1. 3C-SiC (space group F-43m) doped with 1.5×10²¹ cm⁻³ Mn occupying 3.12% of the Si sites, periodic dopants in charge state q = 0, undoped lattice parameters from r2SCAN, w/o SOC: HSE06 on r2SCAN geometries (remark: not checked against measurements) calculated second-lowest majority-spin in-gap impurity band, mean energy above the VBM 1.86 eV, calculated lowest energy of the second-lowest majority-spin impurity band in the forbidden gap, measured from the valence-band maximum 1.71 eV, calculated E_max of the second-lowest majority-spin gap-state band above the VB edge 1.86 eV, filling of the second-lowest majority-spin impurity band in the gap 0.0 %, second-lowest majority-spin in-gap impurity-band weight on Mn 38 %, proportion of the second-lowest in-gap impurity band localised on the neighbours of Mn (majority spin) 30 %
2. 3C-SiC (space group F-43m) doped with 1.5×10²¹ cm⁻³ V occupying 3.12% of the C sites, periodic impurity array (q = 0), undoped r2SCAN latt. params., site sym. 3m, w/o SOC: r²SCAN (remark: not checked against measurements; its carriers are neither clearly free nor bound; the valence band edge is ill-defined) calculated second-lowest majority-spin in-gap impurity band, mean energy above the VBM 1.35 eV, calculated lowest energy of the second-lowest majority-spin impurity band in the forbidden gap, measured from the valence-band maximum 0.99 eV, calculated E_max of the second-lowest majority-spin gap-state band above the VB edge 1.54 eV, filling of the second-lowest majority-spin impurity band in the gap 100 %, second-lowest majority-spin in-gap impurity-band weight on V 62 %, proportion of the second-lowest in-gap impurity band localised on the neighbours of V (majority spin) 7 %